r²SCAN gives ordered Ba0.8Sr0.2ZrO3 (R-3m, no. 166) a formation energy of -3.58 eV/atom.
r2SCANh gives Sn15HfO32 (Fmmm, no. 69) a formation energy of -1.98 eV/atom.